Computed values

Calculations on the reaction W((CH3)3CN)2(N(CH3)2)2* → W((CH3)3CN)(N(CH3)2)2* + (CH3)3CN* on W(110) with RPBE//rev-vdW-DF2 (remark: this method puts whole depositions too far uphill) yield a surface reaction energy ΔE, each adsorbate in its own cell of -2.04 eV.
Calculations on breakdown of Pt(C<sub>2</sub>H<sub>5</sub>)F<sub>5</sub> already adsorbed on platinum (111) into PtF<sub>5</sub>* and C<sub>2</sub>H<sub>5</sub>* with harmonic transition-state theory on r2SCAN+rVV10//rev-vdW-DF2 (remark: the same calculation in rev-vdW-DF2 missed its lab check on barriers; only an estimate, as no saddle converged) yield a log10(k<sub>f</sub>/s⁻¹) at 200 °C of -6.0, a log10(k<sub>f</sub>/s⁻¹) at 300 °C of -2.8, a log10(k<sub>f</sub>/s⁻¹) at 400 °C of -0.5 and a log10(k<sub>rev</sub>/s⁻¹) at 300 °C, per site at unit coverages of -2.6.
Calculations on a Ge atom (in C10H28GeO2SbSi2; bonded to 2 O and Sb, and to O of the surface) of the adsorbed product of the step O-Ge(OEt)3* + Sb(SiMe3)3 → O-Ge(OEt)2(Sb(SiMe3)2)* + SiMe3(OEt) (earlier: Ge(OEt)4 binds at O-H and loses OEt as EtOH) on α-cristobalite SiO2(101) with 4.9 single silanols per nm² (coverage 0.61 per nm²) with PBEsol ΔSCF on r2SCAN+rVV10 geometries (remark: its lab check passed, but had no case like this; a 3p hole stands in for the 3d one; the product may have lower forms; less sure, as electrons probably drifted into a level that the hole pulls down) yield a BE(Ge 3d5/2) relative to E<sub>vac</sub> of the surface prior to adsorption (single-line experimental calibration) of 36.89 eV.
With optB88-vdW//rev-vdW-DF2, we obtain for the reaction Pt(CH3)3(Cp)* → Pt(CH2)(CH3)2(Cp)* + H* on Si-terminated PtSi(011) (axes b < a < c) precovered with 2.5 H per nm² (lateral cell area: 1.58 nm²) (remark: the same calculation in rev-vdW-DF2 missed its lab check on clean surfaces' barriers; any barrier to entering the layer is left out) a transition-state energy relative to the gas-phase reactant of 0.11 eV.
Calculations on a regular In-O bond near the interface of Al2O3 on cation-terminated In0.5Ga0.5As(001) (0.5 Å into the amorphous Al2O3 from interface 1, the upper cation-terminated (001) face of In0.5Ga0.5As against Al2O3, total charge 0, reaction: among the atoms of In-O + HF, a step that breaks In-O and F-H and forms O-H) with HISS (remark: one path at one site in one model; a more direct path may be much lower; not checked against measurements) yield a forward activation energy of 0.03 eV and a barrier height for the reverse reaction of 1.21 eV.
With PBEsol (partly with r2SCAN force constants) + T-matrix, we obtain for the point defect Sc<sub>In</sub> in zinc-blende indium(III) phosphide (F-43m, #216) (charge state q = 0) (remark: not checked against measurements) a lowest resonant phonon-scattering frequency, sharp or broad, from the scattering phase shifts of 2.7 THz.
With HSE, we obtain for a V_N–S complex near the Si<sub>3</sub>N<sub>4</sub>/polar GaN interface (1.2 Å into amorphous Si<sub>3</sub>N<sub>4</sub> from interface 1 (Ga face, (0001), of GaN)) (remark: one site in one model; shallow levels aren't counted) a charge state stable throughout the band gap of GaN of 1 e.
With HSE06-D3(BJ) on r2SCAN+rVV10 geometries, we obtain for an antiparallel bilayer of CdI2-type ZnBr2 on SnSe2 in AbC AcB stacking (sites lettered from the bottom, anions in capitals, strained to a common lattice) (remark: not checked against measurements) a potential step (top vacuum minus bottom vacuum) of 85.6 mV.
Calculations on an uncharged 180° domain wall in an SnS-type monolayer of PbGeTe2 (Ge and Te above, Pb and Te below) (started on a row with a lower metal, two walls per 10 cells) with r2SCAN+rVV10 (remark: not checked against measurements; the wall may be at a saddle, and functionals differ widely) yield a domain-wall energy per unit length (negative when stripes are favoured) of 52.09 meV/Å, a wall width from the steepest gradient between rows of 4.4 Å and a maximum polar displacement between domain walls normalized to the single-domain value of 0.99.
With PBEsol ΔSCF on r2SCAN+rVV10 geometries, we obtain for an O atom (in O3Ru; bonded to Ru, and to Ir of the surface; one of 2 alike) of the adsorbed product of the step RuO4 → RuO3* + O* on bare Ir(111) (coverage 0.98 per nm²) (remark: not checked against measurements; the product may have lower forms) a ΔBE(O 1s) vs. O bonded to Ru in RuO<sub>4</sub>(g) (adsorbate-free surface work function Φ added) of -3.77 eV.
Calculations on the product complex of the gas-phase protolysis WOF3I + HI → WOF2I2 + HF (singlet) with ωB97X-D3(BJ) yield a relative entropy at 298 K and 1 bar (vs. separated reactants) of -137.8 J/(mol K) and a Σq_Hirshfeld (atoms of reactant 1) of -0.09 e.
With rev-vdW-DF2, we obtain for As_Ga defect in a free-standing GaSe monolayer (remark: not checked against measurements) a charge-neutral formation energy, solid As and solid Ga references of 2.20 eV.
With r²SCAN, we obtain for the point defect Cr<sub>i</sub> in boron nitride (BN) (F-43m, #216) (charge state q = 0) a 5th to 6th shortest Cr–N interatomic distance of 2.00 Å.
Calculations on an In atom (bonded to 6 O; 3.16 Å from the defect) at interstitial H (charge -1; as a hydroxyl; nearest metals Ga at 2.3 Å, Ga at 2.5 Å, In at 2.5 Å, In at 3.2 Å and In at 3.2 Å) in amorphous In-Ga-O with In:Ga = 1:1 with r²SCAN (remark: such values missed their lab check, which had only other elements; a learned potential made the glass; metals trap two of the electrons, and in HSE06 such forms are almost never as stable as charge +1; includes a lasting rearrangement of the glass) yield a C_Q (e²qQ/h) of ¹¹⁵In of -239 MHz and an electric-field-gradient (EFG) asymmetry η of 0.55.
With G0W0@ωB97X-D3(BJ)//ωB97X-D3(BJ), we obtain for gaseous WMe (name: methyltungsten) (remark: not checked against measurements) a binding energy of occupied level 1, counted from the highest, with levels of like energy grouped of 7.5 eV, a binding energy of occupied level 2, counted from the highest, with levels of like energy grouped of 7.8 eV, a binding energy of occupied level 3, counted from the highest, with levels of like energy grouped of 8.2 eV, a binding energy of occupied level 4, counted from the highest, with levels of like energy grouped of 9.8 eV, a binding energy of occupied level 5, counted from the highest, with levels of like energy grouped of 10.4 eV and a binding energy of occupied level 6, counted from the highest, with levels of like energy grouped of 13.5 eV.
Calculations on the second transition state in the aqueous cleavage of the Hf-N bond of HfF3-NH2 (a cluster model of the oxidised surface of a nitride of Hf) by F⁻ (3 further explicit waters, etchant at 1 mol/L, a path on which the metal first binds the new group; at this point: Hf-N breaks) with ωB97M-V/SMD//B3LYP-D4 yield a Wiberg bond index (WBI) for the Hf-N bond to the departing group of 0.12, an IAO atomic charge at the Hf centre of 1.82 e and a leaving N atom charge (IAO) of -0.84 e.